DFT results

V2MoRu [P4/mmm]
functional: r2SCAN
interband imaginary permittivity ε″ at 3 eV: 29
interband imaginary permittivity ε″ at 5 eV: 12